1. P42/nmc-phase ZrO2 with 6.25% Y and 3.12% Si cation substitution, compensated by vacancies on 1.56% of the O sites, zero stress, one Zr29Y2SiO63 special quasirandom structure (SQS): DFT (PBEsol) (remark: not checked against measurements) orientationally averaged ε∞ 5.39
2. HfO2/nitrided-SiO2 gate stack on Si(001), Si atom (bonded to 4 O at 1.62 to 1.66 Å; 2.7 Å into the amorphous SiO2 from the Si/SiO2 interface at the channel's upper face) in a stack: HSE06 ΔSCF (remark: atoms' shifts narrowly missed their lab check; one small model of the interface; the frozen core made Si's shifts 12% too large in test molecules; includes this model's interface dipole) silicon 2p binding energy minus its average over the interior of the Si layer 3.41 eV
3. the reaction BH2* → BH* + H* on Ru(0001): optB88-vdW//rev-vdW-DF2 (remark: the same calculation in rev-vdW-DF2 missed its lab check) Ea from the adsorbed reactant 0.14 eV
4. [Ga(H2O)6]³⁺ + C2H3N3 ⇌ [Ga(C2H3N3)(H2O)5]³⁺ + H2O in water, ligand, in any protonation state: 1,2,4-triazole: LC-ωPBE-D3(BJ)/SMD//B3LYP-D4 with no outer waters (remark: the same calculation in ωB97M-V/SMD missed its lab check; the method's mean absolute error on like measurements is 8.8 log units) log stability constant (log₁₀ K) at 25 °C 3.5